Computed values

Calculations on TaNI (Pmmn) with r2SCAN+rVV10 yield a net magnetization of 0.00 μB/atom.